Compound & Space group & Functional & Remark & net magnetization [Bohr magnetons per atom] \\
\hline
tetragonal Al2Pm2CaO7 & I4/mmm, tetragonal & r²SCAN & 4f moments left out & 0.00 \\
tetragonal Cr2MnN2 & I4/mmm, tetragonal & r²SCAN & - & 0.00 \\
orthorhombic FeNbP & Pnma, orthorhombic & r²SCAN & - & 0.00 \\
orthorhombic VCu2KSe4 & Pma2, orthorhombic & r2SCAN+rVV10 & - & 0.00 \\
LiMnO2 & Pmmn & r2SCAN+U+rVV10 & - & 0.00 \\
hexagonal SnCoZr & P-62m, hexagonal & r²SCAN & - & 0.00 \\
orthorhombic MnKCl3 & Imma, orthorhombic & r2SCAN+U+rVV10 & - & 0.00 \\
CaCdP8 & P1 & r²SCAN & - & 0.00 \\
monoclinic PbS2O7 & C2/c, monoclinic & GGA-PBE & - & 0.00 \\
Rb2NiVF6 & Fm-3m & r2SCAN+U & - & 0.50 \\
tetragonal MoLiF4 & I41md, tetragonal & r2SCAN+U & - & 0.00 \\
cubic PdV7 & Im-3m, cubic & GGA-PBE & - & 0.00 \\